antipolar orthorhombic (Pbca) ZrO2 with Ba on 3.12% of the cation sites and compensating vacancies on 1.56% of the O sites, clamped to the polar phase's (001) plane at -3% biaxial strain, in its own lowest orientation, one quasi-random Zr31BaO63 cell
functional: DFT-LDA
remark: not checked against measurements
computed band gap (counting any defect levels): 3.71 eV